1. AlN(10-10) with NH2 and H coadsorbed on all surface Al and N sites, respectively (one per site), reaction N-AlMeCl* + NH2 → N-AlCl(NH2)* + Me (ligand's substitution by a radical; following N-H* + AlMe2Cl → N-AlMeCl* + CH4; the grafted Al is bonded to one N and one NH2 of the surface), 0.93 nm² cell: transition-state theory on rev-vdW-DF2//r2SCAN+rVV10 (remark: not checked against measurements) log10 of the reaction rate per free site (s⁻¹) from the gas phase at 1 Torr and 100 °C -5.7, log10 of the reaction rate per free site (s⁻¹) from the gas phase at 1 Torr and 200 °C -3.9, log10 of the reaction rate per free site (s⁻¹) from the gas phase at 1 Torr and 300 °C -2.8, log10 of the reaction rate per free site (s⁻¹) from the gas phase at 1 Torr and 400 °C -1.9, base-10 log of the elementary-step rate constant, in s⁻¹, from the adsorbed initial state at 100 °C 0.0, base-10 log of the elementary-step rate constant, in s⁻¹, from the adsorbed initial state at 200 °C 2.1
2. Si(100)-(2×1) with a monolayer of hydrogen (one H on every dimerized Si), reaction Si-H* + Ge2H6 → Si-GeH3* + GeH4 (ligand exchange on a hydrogen-ended surface; GeH3 = germyl), 1.18 nm² cell: transition-state theory on HSE06-D3(BJ)//r2SCAN+rVV10 (remark: not checked against measurements) log10 of the reaction rate per free site (s⁻¹) from the gas phase at 1 Torr and 100 °C -23.7, log10 of the reaction rate per free site (s⁻¹) from the gas phase at 1 Torr and 200 °C -18.3, log10 of the reaction rate per free site (s⁻¹) from the gas phase at 1 Torr and 300 °C -14.7, log10 of the reaction rate per free site (s⁻¹) from the gas phase at 1 Torr and 400 °C -12.2, base-10 log of the elementary-step rate constant, in s⁻¹, from the adsorbed initial state at 100 °C -19.1, base-10 log of the elementary-step rate constant, in s⁻¹, from the adsorbed initial state at 200 °C -12.3